Computed values

DFT-HSE06 gives B<sub>Al</sub> in B3 AlP (neutral charge state) a distance between B and its 4 nearest P neighbours of 2.08 angstrom and a longitudinal force constant Φ<sub>L</sub>(B–P) for the 4 P atoms nearest to B of 4.6 eV/Å². DFT-PBEsol gives B<sub>In</sub> in zinc-blende InP (F-43m, #216) (neutral charge state) a distance between B and its 4 nearest P neighbours of 2.08 angstrom and a longitudinal force constant Φ<sub>L</sub>(B–P) for the 4 P atoms nearest to B of 3.8 eV/Å².